DFT results

1. gas-phase ligand redistribution reaction SiH2(CH3)(N(CH3)2) + Al(CH3)3 → SiH(CH3)2(N(CH3)2) + AlH(CH3)2: transition-state theory with Eckart tunneling on ωB97M-V//ωB97X-D3(BJ) (remark: not checked against measurements) log10 of the reaction efficiency k/k_coll at 100 °C in the high-pressure limit -14.2, log10 of the reaction efficiency k/k_coll at 200 °C in the high-pressure limit -12.6, log10 of the reaction efficiency k/k_coll at 300 °C in the high-pressure limit -11.5, log10 of the reaction efficiency k/k_coll at 400 °C in the high-pressure limit -10.7
2. gas-phase dissociative ionization e⁻ + Pt(OH)(hfac) → Pt(OH)⁺ + hfac + 2 e⁻, hfac: hexafluoroacetylacetonato: r²SCAN-D4//ωB97X-D3(BJ) (remark: not checked against measurements) 0 K thermochemical limit for the reaction 13.02 eV
3. fluorinated anatase TiO2(101) surface bearing 10.3 F per nm², reaction TiH3* + F* → Ti vacancy + TiH3F(g) at a top Ti atom (originally bonded to 4 O and 2 F), 1.16 nm² cell: ωB97M-V//r²SCAN+rVV10 (remark: not checked against measurements; a state may be metastable) desorption energy of the etching product 3.46 eV
4. Cu [Fm-3m], Mn-S pair (Mn on Cu's site and S on Cu's site), 108-site supercell, 3.60 Å apart, on lattice sites 3.57 Å apart, sharing 4 host neighbours: r²SCAN magnetic moment on the Mn atom 3.94 μ_B, magnetic moment on the S atom 0.01 μ_B
5. an O vacancy with added N near the interface of Al2O3 on Ga-terminated GaAs(001), 0.1 Å into the amorphous Al2O3 from interface 1, the upper cation-terminated (001) face of GaAs against Al2O3: HSE (remark: one site in one model) net spin polarization N↑ − N↓ in charge state -1 0.00 μ_B, nearest-neighbour distance of the N atom (N–Al), q = -1 1.811 Å, atomic charge of N in the intrinsic atomic orbital basis, charge state -1 -0.99 e
6. amorphous indium gallium zinc oxide with an atomic ratio of In:Ga:Zn = 4:1:1, O atom (bonded to 1 In, 1 Ga and 2 Zn; 3.59 Å from the defect) at interstitial H (charge -1; as a hydroxyl; nearest metals Zn at 2.4 Å, In at 2.7 Å, In at 3.1 Å, Ga at 3.1 Å and Ga at 3.2 Å): LAK on r²SCAN geometries (remark: such values missed their lab check; a learned potential made the glass; it may ionize in a larger cell; metals trap two of the electrons, and in HSE06 such forms are almost never as stable as charge +1; includes a lasting rearrangement of the glass; the sign means little, as η is near 1) ¹⁷O quadrupole coupling constant (C_Q) -2.58 MHz
7. defect complex of C_O and H near the interface of amorphous HfO2 on amorphous InGaZn4O7, 0.2 Å into the amorphous HfO2 from interface 1: HSE (remark: one site in one model; the passivant doesn't stay bonded at the defect) net spin polarization N↑ − N↓ in charge state +1 0.00 μ_B
8. titanium diboride [P6/mmm], titanium-site hafnium: r²SCAN net Bader charge of hafnium 1.70 e, magnetic moment on the Hf atom 0 μ_B, V_rel 4.5 Å^3, d_min(Hf-B) 2.41 Å, d_min(Hf-Ti) 3.03 Å
9. chd adsorbed on Ir(111) precovered with 1.9 (MeCp) per nm², 1.61 nm² cell, chd: 1,3-cyclohexadiene: rev-vdW-DF2 (remark: this method missed its lab check on clean surfaces; the clean surface's cell may differ in width) change in adsorbate binding energy from the clean surface (positive = weakened, negative = strengthened) 0.36 eV
10. a-InGaO (In:Ga = 1:2), random O atom, defect-free: LAK with a full core hole on r²SCAN geometries (remark: such values missed their lab check; a learned potential made the glass) 1-standard-deviation spread in the center of gravity of the O K-edge absorption spectrum over 64 sites 0.33 eV, 12-site mean of the normalised first moment M1/M0 of the O K-edge XAS for absorbers bonded to 3 Ga (528–548 eV integration window, 1 eV broadening, calibrated against the measured ZnO peak) 538.88 eV, centroid of the O K-edge X-ray absorption spectrum from 528 to 548 eV, broadened by 1 eV, aligned to the experimental peak of ZnO and averaged over the 16 O sites coordinated by 2 In and 1 Ga 538.44 eV, centroid of the O K-edge X-ray absorption spectrum from 528 to 548 eV, broadened by 1 eV, aligned to the experimental peak of ZnO and averaged over the 8 O sites coordinated by 2 In and 2 Ga 538.53 eV, centroid of the O K-edge X-ray absorption spectrum from 528 to 548 eV, broadened by 1 eV, aligned to the experimental peak of ZnO and averaged over the 4 O sites coordinated by 3 In and 1 Ga 538.56 eV, centroid of the O K-edge X-ray absorption spectrum from 528 to 548 eV, broadened by 1 eV, aligned to the experimental peak of ZnO and averaged over the 21 O sites coordinated by 1 In and 2 Ga 538.74 eV
11. O2 on a C54 TiSi2(131) surface terminated by both Si and Ti atoms (indexed with a < b < c): detailed balance with unit sticking on optB88-vdW//rev-vdW-DF2 (remark: the same calculation in rev-vdW-DF2 missed its lab check on binding energies; some starts fell apart, so it may be short-lived) log10 k_des (s⁻¹) at 200 °C -17.8, log10 k_des (s⁻¹) at 300 °C -11.9, log10 k_des (s⁻¹) at 400 °C -7.7
12. a Si vacancy near the interface of SiO2 on Si0.5Ge0.5(001) strained to Si, 0.9 Å into the Si0.5Ge0.5 from interface 1, at a site bonded to 1 Ge + 2 O + 1 Si: TASK (remark: one site in one model; the defect moves or rebonds away from this site; not converged with the cell's size; the same calculation in HSE06 missed its lab check) defect transition level (0/-1) above EV of Si0.5Ge0.5 0.44 eV
13. individual silicon adatom on the surface of monolayer 1T-PtS2: r²SCAN+rVV10 (remark: the program warned about an electronic state) shortest distance to an S atom at the transition state of the lowest-barrier hop 2.31 Å, height above the topmost atom of the clean surface at the saddle point of the lowest-barrier hop 1.60 Å, Bader charge at the saddle point of the lowest-barrier hop 0.97 e, adatom local spin magnetic moment, magnitude, by Hirshfeld analysis at the saddle of the minimum-barrier hop 0.12 μ_B
14. amorphous indium gallium zinc oxide with an atomic ratio of In:Ga:Zn = 2:1:2, O atom (bonded to 2 In, 1 Ga and 1 Zn; 3.37 Å from the defect) at an O vacancy (charge +2; the missing O was bonded to 3 In and 1 Zn; nearest metals Zn at 2.0 Å, In at 2.2 Å, In at 2.6 Å, Zn at 2.8 Å and In at 3.2 Å): r²SCAN (remark: such values missed their lab check; a learned potential made the glass; the sign means little, as η is near 1) ¹⁷O quadrupole coupling constant (C_Q) -3.47 MHz, quadrupolar asymmetry 0.96
15. amorphous In-Ga-Zn oxide (In:Ga:Zn = 1:2:1), O atom (bonded to 1 In and 2 Ga; 2.98 Å from the defect) at an O vacancy (charge +2; the missing O was bonded to 2 In, 1 Ga and 1 Zn; nearest metals Ga at 2.1 Å, In at 2.3 Å, Zn at 2.6 Å, In at 3.1 Å and Zn at 3.3 Å): r²SCAN (remark: not checked against measurements; a learned potential made the glass; without the cell's charged background, about 0.2 eV higher per unit of positive charge; with the core hole its sign may differ) initial-state O 1s core-level binding energy shift relative to the O average in the defect-free film 0.02 eV, O 1s binding energy shift in the initial-state approximation, relative to the same atom without the defect -0.18 eV
16. AlH3(N(CH3)3) adsorbed on Al-terminated γ-TiAl(110) precovered with 8.8 Cl per nm², 1.37 nm² cell: optB88-vdW//rev-vdW-DF2 (remark: the same calculation in rev-vdW-DF2 missed its lab check on clean surfaces; the surface itself rearranges; the layer rearranges into a lower form than its reference; an adsorbed state may be short-lived; it may split as it lands; the layer has a lower arrangement that the search missed; the search may have missed a lower arrangement of the layer; may include a further rebuilding of the surface; the layer is metastable) ΔE_ads (negative for stable adsorption) -2.07 eV